Si (silicon), complex formed by nitrogen at an interstitial site and substitutional carbon, charge 0, C1 symmetry, local vibrational mode: the 4th highest of 5
functional: r2SCAN
harmonic frequency: 613 cm^-1
harmonic LVM frequency (defect carbon as ¹³C instead of ¹²C): 594 cm^-1
harmonic wavenumber for ²⁸Si → ³⁰Si substitution at a site 1.98 Å from the C atom of the defect: 610 cm^-1